First-principles data

We ran AM05 on La2PdPtSi2 (Pc, No. 7) (remark: doubtful: it includes the strain energy of another functional's geometry) and found that its formation energy referenced to the I41md phases of LaPdSi and LaPtSi is -2.421 meV per atom.
We ran DFT-r2SCAN on the (0001) surface of MnPt3Sb8 (R-3) (3.7 Å film) (remark: not the ground state; doubtful: it includes the strain energy of another functional's geometry) and found that its E_surf is 0.6 J/m².